DFT results

Pb2FeWO6 (space group No. 148) by r²SCAN+rVV10 → net spin moment 0.40 μB per atom
CrIrO4 (space group No. 65) by r²SCAN+U (remark: the magnetic order is undecided) → net spin moment 0.27 μB per atom
BaMnSi2O6 (space group No. 87) by r²SCAN+U → calculated density 3.92 g cm⁻³, energy above the convex hull of competing phases 66 meV/atom
YF3 (space group No. 164) by hybrid DFT (HSE06) → net spin moment 0.00 μB per atom
HgBe2O3 (space group No. 65) by DD-r²SCANH with spin-orbit coupling → excess of the smallest direct bandgap over the fundamental bandgap at the DD-r2SCANH level 0.24 eV
Te4O11F2 (space group No. 15) by DFT (r2SCAN) → K0 129 GPa
Sn2AsTe (space group P4/nmm) by the learned potential PET-MAD, at its own relaxed structure and not DFT's → volume after relaxation with a machine learning potential 28.65 Å^3/atom, ML-potential energy of formation for structures optimised with the same potential -0.089 eV per atom, energy relative to competing phases from a machine-learning potential at its own optimized geometries 82 meV/atom
HgBr2 (space group No. 12) by r²SCAN+D4 → ΔHf -0.55 eV per atom [measured: HgBr2 (Cmc21): formation enthalpy = -40.8 kcal/mol (single crystal, 298 K)]